Computed values

According to DFT (r2SCAN), tau-boride U2Co21B6 has an imaginary part of the dielectric constant due to interband transitions at 0.5 eV of 102, an imaginary part of the dielectric constant due to interband transitions at 0.75 eV of 59, an imaginary part of the dielectric constant due to interband transitions at 1 eV of 43, an imaginary part of the dielectric constant due to interband transitions at 1.25 eV of 46, an imaginary part of the dielectric constant due to interband transitions at 1.5 eV of 37 and an imaginary part of the dielectric constant due to interband transitions at 2 eV of 27.
At the DFT (r2SCAN) level, YAuAl3 (space group #107) shows an imaginary part of the dielectric constant due to interband transitions at 3 eV of 18 and an imaginary part of the dielectric constant due to interband transitions at 5 eV of 6.5.
According to DFT (r2SCAN), Ca2AuSn (space group #38) has an imaginary part of the dielectric constant due to interband transitions at 0.5 eV of 27, an imaginary part of the dielectric constant due to interband transitions at 0.75 eV of 15, an imaginary part of the dielectric constant due to interband transitions at 1 eV of 13, an imaginary part of the dielectric constant due to interband transitions at 1.25 eV of 17, an imaginary part of the dielectric constant due to interband transitions at 1.5 eV of 17 and an imaginary part of the dielectric constant due to interband transitions at 2 eV of 15.
At the DFT (r2SCAN) level, Mg2ZnIn (space group #123) shows an imaginary part of the dielectric constant due to interband transitions at 3 eV of 6.2 and an imaginary part of the dielectric constant due to interband transitions at 5 eV of 1.2.
According to r2SCAN+rVV10, Sr3Sc2HfAs6 (space group #12) has an imaginary part of the dielectric constant due to interband transitions at 0.5 eV of 11, an imaginary part of the dielectric constant due to interband transitions at 0.75 eV of 20, an imaginary part of the dielectric constant due to interband transitions at 1 eV of 10, an imaginary part of the dielectric constant due to interband transitions at 1.25 eV of 8.2, an imaginary part of the dielectric constant due to interband transitions at 1.5 eV of 11 and an imaginary part of the dielectric constant due to interband transitions at 2 eV of 8.9.
At the DFT (r2SCAN) level, Ca3HfRh4 (space group P4/mmm) shows an imaginary part of the dielectric constant due to interband transitions at 3 eV of 6.4 and an imaginary part of the dielectric constant due to interband transitions at 5 eV of 9.8.
At the DFT (r2SCAN) level, Ca3Cu7Al2 (space group #166) shows an imaginary part of the dielectric constant due to interband transitions at 0.5 eV of 181, an imaginary part of the dielectric constant due to interband transitions at 0.75 eV of 79, an imaginary part of the dielectric constant due to interband transitions at 1 eV of 34, an imaginary part of the dielectric constant due to interband transitions at 1.25 eV of 25, an imaginary part of the dielectric constant due to interband transitions at 1.5 eV of 16 and an imaginary part of the dielectric constant due to interband transitions at 2 eV of 10.
At the DFT (r2SCAN) level, Ba2PtSn2 (space group #12) shows an imaginary part of the dielectric constant due to interband transitions at 3 eV of 9.1 and an imaginary part of the dielectric constant due to interband transitions at 5 eV of 6.0.
At the DFT (r2SCAN) level, Y2AgAu3Al4 (space group #115) shows an imaginary part of the dielectric constant due to interband transitions at 0.5 eV of 57, an imaginary part of the dielectric constant due to interband transitions at 0.75 eV of 31, an imaginary part of the dielectric constant due to interband transitions at 1 eV of 27, an imaginary part of the dielectric constant due to interband transitions at 1.25 eV of 19, an imaginary part of the dielectric constant due to interband transitions at 1.5 eV of 17 and an imaginary part of the dielectric constant due to interband transitions at 2 eV of 9.8.
At the DFT (r2SCAN) level, CrPt2Zn (space group I4/mmm) shows an imaginary part of the dielectric constant due to interband transitions at 3 eV of 15 and an imaginary part of the dielectric constant due to interband transitions at 5 eV of 6.8.
At the DFT (r2SCAN) level, Pt2GaCrO8 (space group #65) shows an imaginary part of the dielectric constant due to interband transitions at 3 eV of 4.5 and an imaginary part of the dielectric constant due to interband transitions at 5 eV of 6.3.
At the DFT (r2SCAN) level, Nb3SnH2 (space group Ama2) shows an imaginary part of the dielectric constant due to interband transitions at 0.5 eV of 43, an imaginary part of the dielectric constant due to interband transitions at 0.75 eV of 29, an imaginary part of the dielectric constant due to interband transitions at 1 eV of 26, an imaginary part of the dielectric constant due to interband transitions at 1.25 eV of 26, an imaginary part of the dielectric constant due to interband transitions at 1.5 eV of 27 and an imaginary part of the dielectric constant due to interband transitions at 2 eV of 30.
At the DFT (r2SCAN) level, Y2RuIrGa (space group #44) shows an imaginary part of the dielectric constant due to interband transitions at 3 eV of 17 and an imaginary part of the dielectric constant due to interband transitions at 5 eV of 7.1.
At the DFT (r2SCAN) level, Y2Rh5Zn5 (space group Pmmm) shows an imaginary part of the dielectric constant due to interband transitions at 0.5 eV of 68, an imaginary part of the dielectric constant due to interband transitions at 0.75 eV of 53, an imaginary part of the dielectric constant due to interband transitions at 1 eV of 40, an imaginary part of the dielectric constant due to interband transitions at 1.25 eV of 34, an imaginary part of the dielectric constant due to interband transitions at 1.5 eV of 26 and an imaginary part of the dielectric constant due to interband transitions at 2 eV of 18.
At the DFT (r2SCAN) level, Li4Pd3 (space group #139) shows an imaginary part of the dielectric constant due to interband transitions at 3 eV of 7.6 and an imaginary part of the dielectric constant due to interband transitions at 5 eV of 3.2.
According to DFT (r2SCAN), ordered LaMg0.5Zn1.5 (space group #164) has an imaginary part of the dielectric constant due to interband transitions at 0.5 eV of 97, an imaginary part of the dielectric constant due to interband transitions at 0.75 eV of 57, an imaginary part of the dielectric constant due to interband transitions at 1 eV of 41, an imaginary part of the dielectric constant due to interband transitions at 1.25 eV of 37, an imaginary part of the dielectric constant due to interband transitions at 1.5 eV of 31 and an imaginary part of the dielectric constant due to interband transitions at 2 eV of 21.
At the DFT (r2SCAN) level, CsCl-type europium sulphide shows an imaginary part of the dielectric constant due to interband transitions at 0.5 eV of 13, an imaginary part of the dielectric constant due to interband transitions at 0.75 eV of 9.7, an imaginary part of the dielectric constant due to interband transitions at 1 eV of 7.5, an imaginary part of the dielectric constant due to interband transitions at 1.25 eV of 4.9, an imaginary part of the dielectric constant due to interband transitions at 1.5 eV of 1.9 and an imaginary part of the dielectric constant due to interband transitions at 2 eV of 0.68.
At the DFT (r2SCAN) level, PdTe2 (space group Pa-3) shows an imaginary part of the dielectric constant due to interband transitions at 3 eV of 12 and an imaginary part of the dielectric constant due to interband transitions at 5 eV of 4.9.
At the DFT (r2SCAN) level, Sc2Rh3In (space group #164) shows an imaginary part of the dielectric constant due to interband transitions at 0.5 eV of 78, an imaginary part of the dielectric constant due to interband transitions at 0.75 eV of 74, an imaginary part of the dielectric constant due to interband transitions at 1 eV of 49, an imaginary part of the dielectric constant due to interband transitions at 1.25 eV of 35, an imaginary part of the dielectric constant due to interband transitions at 1.5 eV of 21 and an imaginary part of the dielectric constant due to interband transitions at 2 eV of 13.
At the DFT (r2SCAN) level, ZrTiMoPd (space group F-43m) shows an imaginary part of the dielectric constant due to interband transitions at 0.5 eV of 84, an imaginary part of the dielectric constant due to interband transitions at 0.75 eV of 74, an imaginary part of the dielectric constant due to interband transitions at 1 eV of 68, an imaginary part of the dielectric constant due to interband transitions at 1.25 eV of 53, an imaginary part of the dielectric constant due to interband transitions at 1.5 eV of 40 and an imaginary part of the dielectric constant due to interband transitions at 2 eV of 24.
At the DFT (r2SCAN) level, LuAgPb (space group P-62m) shows an imaginary part of the dielectric constant due to interband transitions at 3 eV of 19 and an imaginary part of the dielectric constant due to interband transitions at 5 eV of 6.7.
At the DFT (r2SCAN) level, ZrNi4Rh (space group F-43m) shows an imaginary part of the dielectric constant due to interband transitions at 3 eV of 16 and an imaginary part of the dielectric constant due to interband transitions at 5 eV of 9.3.
According to DFT (r2SCAN), ZrIr3 (space group P63/mmc) has an imaginary part of the dielectric constant due to interband transitions at 0.5 eV of 70, an imaginary part of the dielectric constant due to interband transitions at 0.75 eV of 46, an imaginary part of the dielectric constant due to interband transitions at 1 eV of 33, an imaginary part of the dielectric constant due to interband transitions at 1.25 eV of 28, an imaginary part of the dielectric constant due to interband transitions at 1.5 eV of 27 and an imaginary part of the dielectric constant due to interband transitions at 2 eV of 28.
At the DFT (r2SCAN) level, TiRh2Pt5 (space group Pbam) shows an imaginary part of the dielectric constant due to interband transitions at 3 eV of 17 and an imaginary part of the dielectric constant due to interband transitions at 5 eV of 6.0.
At the DFT (r2SCAN) level, TiCoNiPt (space group #47) shows an imaginary part of the dielectric constant due to interband transitions at 3 eV of 26 and an imaginary part of the dielectric constant due to interband transitions at 5 eV of 6.3.
According to DFT (r2SCAN), Mn2Ni3Ga (space group P-3m1) has an imaginary part of the dielectric constant due to interband transitions at 0.5 eV of 44, an imaginary part of the dielectric constant due to interband transitions at 0.75 eV of 27, an imaginary part of the dielectric constant due to interband transitions at 1 eV of 9.5, an imaginary part of the dielectric constant due to interband transitions at 1.25 eV of 9.5, an imaginary part of the dielectric constant due to interband transitions at 1.5 eV of 11 and an imaginary part of the dielectric constant due to interband transitions at 2 eV of 13.
According to DFT (r2SCAN), Ti2CuAl (space group #123) has an imaginary part of the dielectric constant due to interband transitions at 3 eV of 12 and an imaginary part of the dielectric constant due to interband transitions at 5 eV of 7.4.
At the r2SCAN+rVV10 level, lanthanum monosulphide (LaS) (space group #194) shows an imaginary part of the dielectric constant due to interband transitions at 0.5 eV of 4.8, an imaginary part of the dielectric constant due to interband transitions at 0.75 eV of 50, an imaginary part of the dielectric constant due to interband transitions at 1 eV of 19, an imaginary part of the dielectric constant due to interband transitions at 1.25 eV of 14, an imaginary part of the dielectric constant due to interband transitions at 1.5 eV of 13 and an imaginary part of the dielectric constant due to interband transitions at 2 eV of 7.5.
According to DFT (r2SCAN), Y2HfRh2 (space group #127) has an imaginary part of the dielectric constant due to interband transitions at 0.5 eV of 71, an imaginary part of the dielectric constant due to interband transitions at 0.75 eV of 51, an imaginary part of the dielectric constant due to interband transitions at 1 eV of 42, an imaginary part of the dielectric constant due to interband transitions at 1.25 eV of 36, an imaginary part of the dielectric constant due to interband transitions at 1.5 eV of 25 and an imaginary part of the dielectric constant due to interband transitions at 2 eV of 18.
At the DFT (r2SCAN) level, BaZnIn2Sn (space group #107) shows an imaginary part of the dielectric constant due to interband transitions at 3 eV of 15 and an imaginary part of the dielectric constant due to interband transitions at 5 eV of 4.4.
According to DFT (r2SCAN), Hf2Pd3Zn (space group #99) has an imaginary part of the dielectric constant due to interband transitions at 0.5 eV of 54, an imaginary part of the dielectric constant due to interband transitions at 0.75 eV of 19, an imaginary part of the dielectric constant due to interband transitions at 1 eV of 16, an imaginary part of the dielectric constant due to interband transitions at 1.25 eV of 16, an imaginary part of the dielectric constant due to interband transitions at 1.5 eV of 15 and an imaginary part of the dielectric constant due to interband transitions at 2 eV of 13.
At the r2SCAN+rVV10 level, LaHf4Se8 (space group #166) shows an imaginary part of the dielectric constant due to interband transitions at 0.5 eV of 15, an imaginary part of the dielectric constant due to interband transitions at 0.75 eV of 4.3, an imaginary part of the dielectric constant due to interband transitions at 1 eV of 1.2, an imaginary part of the dielectric constant due to interband transitions at 1.25 eV of 0.55, an imaginary part of the dielectric constant due to interband transitions at 1.5 eV of 0.38 and an imaginary part of the dielectric constant due to interband transitions at 2 eV of 1.7.